Calculated properties

Crystal, Case, Method, Remark, net Cu deposition per ALD cycle at 200 °C [atoms/nm²]
"thermal ALD of Cu on Cu(111) from Cu(dmap)2, then O2", "doses: 10 Pa for 2 s then 100 Pa for 10 s, with 5 s purges, dmap: 1-dimethylamino-2-propoxide", a mean-field microkinetic model on optB88-vdW//rev-vdW-DF2 (worse than guessing on published processes), "this model missed its lab check; deposition by the precursor itself is probably false at low temperatures; the growth of metal is probably false, as such processes give oxides; the precursor already loosens a ligand as it lands; the model has no sink for the precursor's carbon, so any that stays limits growth; saturation is unsure, as dense layers rebuild the surface; unlimited, CVD-like growth from an endless supply of gas, with solid Cu3N (which is unstable to its elements at 300 °C, and so stands for an impure film) favoured", 8100